| Formula | Case | Functional | Remark | Mean ICOHP per F-Hf bond, added F with 1 Hf neighbors [eV] | Mean ICOBI per F–Hf bond, added F with 1 Hf neighbours |
|---|---|---|---|---|---|
| initially bare amorphous HfO2, after adsorbing 0.8 HF per nm² | 1.20 nm² cell | r2SCAN+rVV10 | from a provisional projection; one patch of a glass that a learned potential made | -7.09 | 0.84 |